Simulation summary

[r²SCAN] TiNbVSn in F-43m: d(log moment)/d(log volume) = 1.51, incompressibility K = 135 GPa
[r2SCAN+U] NaTl3Cu4Te2O12 in C2/m: E_above_hull = 0.0 meV/atom, D_calc = 7.21 g cm⁻³, formation energy per atom including spin-orbit coupling = -1.057 eV per atom
[r2SCAN+U] CuCoIrO6 in P-1: bulk resistivity times mean free path along the axis where the product is largest = 121 ×10⁻¹⁶ Ω m²
[r²SCAN] Pd4CuIn in C2/m: first-neighbor distance r(Pd–Cu) = 2.71 Å, nearest-neighbour spacing d(Pd–Pd) = 2.73 Å, first-neighbor distance r(Pd–In) = 2.75 Å